First-principles data

Bi10Se3 (R-3m) was studied in r2SCAN+D4, where its magnetic moment per atom equals 0.00 μ_B/atom. Within HSEsol, MgBe2Se3 (Cmc21) is found to have a magnetic moment per atom of 0.00 μ_B/atom. Within DFT (r2SCAN), CuTaTi (#129) is found to have a magnetic moment per atom of 0.00 μ_B/atom. BeCdSe₂ (#33) was studied in r2SCANh, where its magnetic moment per atom equals 0.00 μ_B/atom. Within DFT (r2SCAN), SnZn₂SiN₄ (#7) is found to have a magnetic moment per atom of 0.00 μ_B/atom. Within hybrid DFT (HSE06), MgLa₂GeO₆ (#14) is found to have a magnetic moment per atom of 0.00 μ_B/atom. Within HSE06+D3, platinum(IV) sulfide (PtS₂) (#164) is found to have a magnetic moment per atom of 0.00 μ_B/atom. Within DFT (r2SCAN), ZnNi₃La₂Si₄ (#115) is found to have a magnetic moment per atom of 0.00 μ_B/atom. Within r2SCAN+rVV10, CaF2 (Fm-3m) is found to have a magnetic moment per atom of 0.00 μ_B/atom. Ga₂K₂Sb₂O₇ (#147) was studied in DFT (r2SCAN), where its magnetic moment per atom equals 0.00 μ_B/atom. pyrite-type SnN₂ was studied in DFT (r2SCAN), where its magnetic moment per atom equals 0.00 μ_B/atom. BaCu2GeS4 (P3121) was studied in DFT (r2SCAN), where its magnetic moment per atom equals 0.00 μ_B/atom.